Computed values

With DD-PBE0 on HSE06 geometries, we obtain for substitutional Cr on the Ga site (Cr_Ga) in AsGa (charge -1, spin 2, about Cs symmetry, nucleus: As with 3 Ga at 2.41 to 2.43 Å and 1 Cr at 2.51 Å, 2.51 Å from the atom with the most spin) (remark: the isotropic part lacks core polarization) a Fermi contact hyperfine constant of ⁷⁵As of -12.3 MHz and a ⁷⁵As dipolar hyperfine coupling A_dip (A∥ = A_iso + 2A_dip) of -2.76 MHz.